germanium, (Sn_Ge + S_Ge) complex, ground-state structure at each charge state q by HSE06 => change in formation energy at a hydrostatic volume change of -1.5% (charge 0) 79 meV, change in formation energy at a hydrostatic volume change of +1.5% (charge 0) -83 meV, change in formation energy at +2% biaxial strain in the (001) plane in the most favourable orientation (charge 0) -197 meV, change in formation energy at -1% strain under uniaxial stress along [110] in the most favourable orientation (charge 0) -10 meV, change in formation energy at +1% strain under uniaxial stress along [110] in the most favourable orientation (charge 0) -94 meV